Crystal; Space group; Theory; Remark; Maximum zone-center phonon frequency (no LO-TO splitting) [1/cm]
TiMoN; Imma; DFT (PBEsol); without LO-TO splitting; 638